Simulation summary

At the DFT (PBEsol) level, Tl3CdBi [P21/m] shows an average of the 12 shortest interatomic distances from the Tl site of 3.437 Å.